Calculations on a Zn atom (neighbours O at 1.91, 2.01 and 2.06 Å; H at 1.64 Å; nearest metal Zn at 2.87 Å; 1.64 Å from the defect) at an O vacancy holding one H (charge -1; as H on metal; the missing O was bonded to 2 Ga and 1 Zn; nearest metals Ga at 1.4 Å, Ga at 2.0 Å, Zn at 2.0 Å, Ga at 3.3 Å and Ga at 3.5 Å) in amorphous Ga-Zn-O with Ga:Zn = 1:1 with DFT-r2SCAN (remark: such values missed their lab check; a learned potential made the glass; metals trap two of the electrons; includes a lasting rearrangement of the glass) yield a ⁶⁷Zn NMR quadrupolar coupling parameter C_Q of -24.6 MHz and an asymmetry parameter η of the electric field gradient tensor of 0.70.

Calculations on a Zn atom (bonded to 4 O; 3.85 Å from the defect) at an O vacancy (charge 0; the missing O was bonded to 2 In and 1 Ga; nearest metals In at 1.5 Å, In at 2.0 Å, Ga at 2.1 Å, Ga at 3.2 Å and Zn at 3.4 Å) in amorphous 2:1:2 indium-gallium-zinc oxide with HSE06 on r2SCAN geometries (remark: such values missed their lab check; a learned potential made the glass) yield a ⁶⁷Zn NMR quadrupolar coupling parameter C_Q of 28.1 MHz.

With LAK on r2SCAN geometries, we obtain for a Zn atom (bonded to 4 O; 3.86 Å from the defect) at an O vacancy (charge +2; the missing O was bonded to 3 Ga; nearest metals Ga at 2.0 Å, Ga at 2.5 Å, Ga at 3.1 Å, Ga at 3.5 Å and Ga at 3.5 Å) in amorphous Ga-Zn-O with Ga:Zn = 2:1 (remark: such values missed their lab check; a learned potential made the glass) a ⁶⁷Zn NMR quadrupolar coupling parameter C_Q of 13.2 MHz.

With HSE06 on r2SCAN geometries, we obtain for a Zn atom (bonded to 4 O at 1.88 to 2.21 Å) in amorphous Ga-Zn-O with Ga:Zn = 1:2 (defect-free quenched configuration #5) (remark: such values missed their lab check; a learned potential made the glass) a ⁶⁷Zn NMR quadrupolar coupling parameter C_Q of 32.7 MHz.

Calculations on a Zn atom (bonded to 4 O; 3.64 Å from the defect) at an O vacancy (charge 0; the missing O was bonded to 1 Ga and 2 Zn; nearest metals Zn at 1.6 Å, Ga at 1.6 Å, Zn at 2.1 Å, Zn at 3.3 Å and Ga at 3.3 Å) in amorphous 1:1:2 indium-gallium-zinc oxide with HSE06 on r2SCAN geometries (remark: such values missed their lab check; a learned potential made the glass; includes a lasting rearrangement of the glass) yield a ⁶⁷Zn NMR quadrupolar coupling parameter C_Q of 47.0 MHz.

With HSE06 on r2SCAN geometries, we obtain for a Zn atom (bonded to 4 O; 3.25 Å from the defect) at an O vacancy holding one H (charge -1; as H on metal; the missing O was bonded to 3 In and 1 Ga; nearest metals In at 2.0 Å, Ga at 2.1 Å, In at 2.2 Å, In at 2.2 Å and Zn at 3.3 Å) in amorphous 3:1:2 indium-gallium-zinc oxide (remark: such values missed their lab check; a learned potential made the glass; it may ionize in a larger cell; metals trap two of the electrons, and in HSE06 such forms are almost never as stable as charge +1) a ⁶⁷Zn NMR quadrupolar coupling parameter C_Q of 10.1 MHz.

With LAK on r2SCAN geometries, we obtain for a Zn atom (bonded to 4 O; 2.90 Å from the defect) (the higher in coupling of 2 such) at interstitial H (charge -1; as H on metal; nearest metals Zn at 1.7 Å, Zn at 1.8 Å, Zn at 2.9 Å, Zn at 2.9 Å and In at 3.1 Å) in amorphous 5:1:6 indium-gallium-zinc oxide (remark: such values missed their lab check; a learned potential made the glass; usually not the lowest form at this charge) a ⁶⁷Zn NMR quadrupolar coupling parameter C_Q of 21.2 MHz.

Calculations on a Zn atom (bonded to 4 O; 2.57 Å from the defect) at interstitial H (charge +1; as a hydroxyl; nearest metals Zn at 2.4 Å, Ga at 2.4 Å, Zn at 2.6 Å, In at 2.7 Å and Ga at 2.8 Å) in amorphous 1:1:4 indium-gallium-zinc oxide with HSE06 on r2SCAN geometries (remark: such values missed their lab check; a learned potential made the glass; includes a lasting rearrangement of the glass) yield a ⁶⁷Zn NMR quadrupolar coupling parameter C_Q of -31.4 MHz.

With LAK on r2SCAN geometries, we obtain for a Zn atom (bonded to 4 O; 3.20 Å from the defect) at an O vacancy with one H 3.9 Å away (charge -1; as H on metal; the missing O was bonded to 1 In and 3 Zn; the metals nearest to the vacant site are In at 1.7 Å, Zn at 1.8 Å, In at 2.4 Å, In at 2.5 Å and Zn at 3.2 Å) in amorphous In-Zn oxide (In:Zn = 1:2) (remark: such values missed their lab check; a learned potential made the glass; it may ionize in a larger cell; metals trap two of the electrons, and in HSE06 such forms are almost never as stable as charge +1; includes a lasting rearrangement of the glass) a ⁶⁷Zn NMR quadrupolar coupling parameter C_Q of -20.9 MHz.

With HSE06 on r2SCAN geometries, we obtain for a Zn atom (bonded to 4 O; 3.60 Å from the defect) at an O vacancy (charge 0; the missing O was bonded to 1 In, 1 Ga and 1 Zn; nearest metals Zn at 1.5 Å, Ga at 1.7 Å, In at 2.5 Å, In at 3.1 Å and Ga at 3.4 Å) in amorphous 3:2:1 indium-gallium-zinc oxide (remark: such values missed their lab check; a learned potential made the glass) a ⁶⁷Zn NMR quadrupolar coupling parameter C_Q of 24.5 MHz.

Calculations on a Zn atom (bonded to 5 O; 2.44 Å from the defect) at interstitial H (charge -1; as a hydroxyl; nearest metals Zn at 2.3 Å, Zn at 2.4 Å, In at 2.6 Å, Ga at 2.6 Å and Ga at 2.7 Å) in amorphous 2:3:1 indium-gallium-zinc oxide with LAK on r2SCAN geometries (remark: such values missed their lab check; a learned potential made the glass; metals trap two of the electrons, and in HSE06 such forms are almost never as stable as charge +1; includes a lasting rearrangement of the glass) yield a ⁶⁷Zn NMR quadrupolar coupling parameter C_Q of 23.1 MHz.

Calculations on a Zn atom (bonded to 4 O; 3.18 Å from the defect) at an O vacancy holding one H (charge -1; as H on metal; the missing O was bonded to 2 Ga and 1 Zn; nearest metals Ga at 1.4 Å, Ga at 1.6 Å, Zn at 1.7 Å, Zn at 3.2 Å and Zn at 3.3 Å) in amorphous Ga-Zn-O with Ga:Zn = 1:5 with HSE06 on r2SCAN geometries (remark: such values missed their lab check; a learned potential made the glass; it may ionize in a larger cell; metals trap two of the electrons, and in HSE06 such forms are almost never as stable as charge +1) yield a ⁶⁷Zn NMR quadrupolar coupling parameter C_Q of 15.6 MHz.